Ba$_{2}$NaO$_{6}$At in Fm-3m / DSH / theoretical min. direct gap 4.470 eV
Zn$_{2}$Cd$_{2}$SeTe$_{3}$ in P3m1 / vdW-DF3-opt2 (remark: doubtful: the gap is so narrow that the bands may be crossed or inverted) / theoretical min. direct gap 0.026 eV
Sr$_{5}$S$_{4}$Se in C2/m / HSE03 / theoretical min. direct gap 3.470 eV
Hf$_{3}$SSe$_{3}$Te$_{2}$ in Cm / HSE06+D3(BJ) / theoretical min. direct gap 0.714 eV
Mo$_{3}$Se$_{4}$Te$_{2}$ in P3m1, under 3 GPa / rev-vdW-DF2 / theoretical min. direct gap 0.874 eV
calcium titanate-type Al$_{2}$MgO$_{4}$, +3.6% biaxial strain parallel to (001) / PBEsol / theoretical min. direct gap 4.397 eV
Ge4SSeTe2 in No. 42 / r2SCAN (remark: doubtful: the gap is so narrow that the bands may be crossed or inverted) / theoretical min. direct gap 0.225 eV
TiCuInCl$_{6}$ in P312, -0.75% biaxial strain parallel to (0001) / HSE06 / theoretical min. direct gap 1.543 eV